## Co solute at the Σ13(431)[1̄11] symmetric tilt grain boundary of fcc Cu, 1.02 solute atoms/nm²
DFT-PBEsol results
remark: the same calculation in r2SCAN missed its lab check; the functionals disagree on the sign
E_seg at the most stable site (reference: most stable site in bulk Cu, negative = bound): 0.14 eV